Computed values

formula, symmetry, system, functional, formation enthalpy [eV]
Ni-Au-Zn compound NiAu2Zn, P4/mmm, "Au_{Zn}^× defect, 32-atom supercell, referenced to the pure elements", PET-OMat-S (machine-learned potential), 0.96